Crystal; Space group; System; measured; Theory; Theoretical bandgap [eV]
ScTa3Zr2; P-62m; on the lattice of ScHf3Zr2; -; sX-LDA; 0.00
V2MgO6; C2/m; under 8 GPa pressure; -; HSE06; 3.92
WLu6S12; R-3; -; -; HSE06; 1.26
AuPdTi; I4mm; biaxially strained by -1.5% in the (110) plane, cell otherwise fixed; -; HSEsol; 0.00
Al4CuMg; C2/m; fixed MgAgAl4 cell; -; MS2; 0.00
MnZr3O; Pm-3m; -; -; BEEF-vdW; 0.00
InGaSb2; I-42d; -; Ga0.5In0.5Sb (alloy, F-43m): band gap 0.43 eV; r2SCAN+SOC; 0.00
Zn2La2Ba; Cmmm; fixed BaCa2Zn2 cell; -; HSE12s; 0.00
double perovskite TaLa2NaO6; -; +0.75% [010]/[100] shear strain; -; BEEF-vdW; 3.85
Ga2BP3; P3m1; -; -; TASK; 1.42
SnHfSe4; P-3m1; 2:2 superlattice; -; HSE12; 1.41
ZnCuMg4; I422; -; -; N12; 0.00